{"compound": "LuBiO2", "space_group": "R-3m", "method": "MACE-MPA-0 (machine-learned potential)", "mean atomic volume [A^3/atom]": 18}
{"compound": "orthorhombic Fe2O6SrZr", "space_group": "Pmn21", "system": "(110) surface plane, 8.8 Å slab", "method": "optPBE-vdW", "remark": "not the ground state", "work function Φ [eV]": 4.0}
{"compound": "monoclinic Al3BGaP5", "space_group": "Cm", "method": "MACE-MPA-0 (machine-learned potential)", "formation enthalpy [eV/atom]": -0.4}
{"compound": "tetragonal NiRu2Y3", "space_group": "P4/mmm", "method": "PET-OMat-S (machine-learned potential)", "formation enthalpy [eV/atom]": -0.3}
{"compound": "VAlF5", "space_group": "Immm", "system": "(001) surface, 7.6 Å film", "method": "PBEsol+DMFT", "largest screened d-shell local moment in the paramagnetic phase [μB]": 2.981, "maximum instantaneous local moment of a d shell [μB]": 3.004}
{"compound": "trigonal Al3NiRu2U3", "space_group": "P31m", "system": "neutral hydrogen at an interstitial site, 27-atom supercell, referenced to the pure elements", "method": "DFT-LDA", "E_form [eV]": -0.4}
{"compound": "orthorhombic HfRhSi", "space_group": "Pnma", "system": "(100) surface plane, 12.9 Å slab", "method": "DFT-LDA", "density of states within about 0.2 eV of the Fermi energy [states/eV per atom]": 0.634}
{"compound": "orthorhombic As2Ga4NSb", "space_group": "Fmm2", "method": "hybrid DFT (HSE06)", "mean atomic volume [A^3/atom]": 20}
{"compound": "LaRuIn5", "space_group": "P4/mmm", "method": "vdW-DF3-opt2", "density of states within about 0.4 eV of the Fermi energy [states/eV per atom]": 0.456}
{"compound": "rhombohedral O2SnV", "space_group": "R-3m", "system": "lead replacing tin, 14.3% Pb-doped", "method": "optB86b-vdW+U", "density of states within about 0.4 eV of the Fermi energy [states/eV per atom]": 0.121, "spin polarization P close to the Fermi level [%]": 8.19, "M_tot per cell [μB]": 13.73, "maximum site-projected spin moment [μB]": 1.896}
{"compound": "cubic Ag3In8Zn", "space_group": "Pm-3m", "system": "(111) surface plane, 3.8 Å slab", "method": "DFT (r2SCAN)", "γ_surf [J m-2]": 0.5}
{"compound": "rhombohedral AsBi3Sc8Te4", "space_group": "R-3m", "system": "sulfur replacing tellurium (site 1 of 2), 1 of 8 replaced", "method": "BEEF-vdW", "density of states within about 0.4 eV of the Fermi energy [states/eV per atom]": 0.580}
{"compound": "monoclinic La8P4S3", "space_group": "C2/m", "method": "PET-OMat-S (machine-learned potential)", "mean atomic volume [A^3/atom]": 28}
{"compound": "tetragonal Al5V4", "space_group": "I4/mmm", "method": "PET-OMat-S (machine-learned potential)", "elastic constant C44 [GPa]": 60.82, "polycrystalline Poisson's ratio ν (Hill average)": 0.312, "longitudinal wave speed cL in a polycrystal [km s⁻¹]": 6.865, "transverse elastic wave velocity in the polycrystal [km s⁻¹]": 3.587, "θD from elastic constants [K]": 490.4}
{"compound": "chalcopyrite magnesium germanium phosphide", "system": "hafnium replacing magnesium, 1 of 8 replaced", "method": "DFT-LDA", "remark": "doubtful: it includes the strain energy of another functional's geometry", "substitution energy E_sub [eV]": 1.3}
{"compound": "tetragonal ordered Cd0.25Hg0.75S", "space_group": "I-42m", "system": "antimony replacing cadmium, 1 of 4 replaced", "method": "DFT-LDA", "calculated electronic gap between occupied and empty levels [eV]": 0.000}
{"compound": "trigonal FeO6RuSr", "space_group": "P312", "method": "PBEsol+U", "remark": "doubtful: the cell isn't fully relaxed", "mean atomic volume [A^3/atom]": 13}
{"compound": "trigonal Pt4S4Se6Ti", "space_group": "P3m1", "system": "neutral platinum-on-selenium antisite (site 3 of 6), 45-atom supercell, referenced to the pure elements", "method": "SCAN+rVV10", "remark": "doubtful: it includes the strain energy of another functional's geometry", "E_form [eV]": 1.1}
{"compound": "orthorhombic ordered Hf0.5Ti0.5WO4", "space_group": "Imm2", "system": "(010) surface plane, 10.2 Å slab", "method": "BEEF-vdW", "remark": "doubtful: it includes the strain energy of another functional's geometry", "γ_surf [J m-2]": 0.9}
{"compound": "rhombohedral Na2O6TeTi", "space_group": "R-3", "method": "DFT-LDA", "conduction-band effective mass [m_e]": 0.60}
{"compound": "monoclinic Ba8Ga2Zn", "space_group": "C2/m", "system": "(110) surface plane, 11.0 Å slab", "method": "DFT (r2SCAN)", "mean NN distance [Å]": 3.352, "z_max − z_min of the slab's atomic positions [Å]": 10.76, "shortest nearest-neighbor distance [Å]": 3.193}
{"compound": "trigonal SnO2 (stannic oxide)", "space_group": "P-3m1", "system": "nanosheet, layer number N = 1", "method": "r2SCAN+D3(BJ)", "cleaving energy [J m-2]": 0.3}
{"compound": "tetragonal AgCa2Cu3P4", "space_group": "P-4m2", "method": "TASK", "density of states within about 0.4 eV of the Fermi energy [states/eV per atom]": 0.299}
{"compound": "Sc4RhPd2Ga", "space_group": "R-3m", "method": "hybrid DFT (HSE06)", "density of states within about 0.2 eV of the Fermi energy [states/eV per atom]": 0.365}
{"compound": "BaMgAl3", "space_group": "I-4m2", "system": "Li substituting for Mg, 1 in 9", "method": "MS-B86bl", "remark": "doubtful: it includes the strain energy of another functional's geometry", "substitution energy E_sub [eV]": 0.2}
{"compound": "orthorhombic AcBr2I", "space_group": "Cmcm", "method": "DFT-LDA", "harmonic mean of the directional hole effective masses [m_e]": 0.759}
{"compound": "WPt3CuAg", "space_group": "I4/mmm", "method": "PET-OMAD-S (machine-learned potential)", "formation enthalpy [eV/atom]": -0.1}
{"compound": "trigonal ordered In0.5Ga0.5P", "space_group": "P3m1", "method": "HSE06@PBE", "calculated Eg [eV]": 1.4, "experiment": "In0.5Ga0.5P (phase not stated): band gap = 1.83 eV (p-type)"}
{"compound": "trigonal Cu2Ni", "space_group": "P-3m1", "method": "DFT-LDA", "density of states within about 0.2 eV of the Fermi energy [states/eV per atom]": 0.586, "average band velocity magnitude at EF [10⁵ m/s]": 4.814}
{"compound": "cubic BaS3Sn", "space_group": "Pm-3m", "method": "DFT (PBEsol)", "mean atomic volume [A^3/atom]": 25}
{"compound": "rhombohedral ClCsF6", "space_group": "R-3", "system": "(11-20) surface plane, 15.8 Å slab", "method": "DFT (r2SCAN)", "γ_surf [J m-2]": 0.1}
{"compound": "triclinic Ge2S3Sb", "space_group": "P-1", "system": "tellurium replacing antimony, 1 of 6 replaced", "method": "DFT-LDA", "remark": "doubtful: it includes the strain energy of another functional's geometry", "substitution energy E_sub [eV]": 0.5}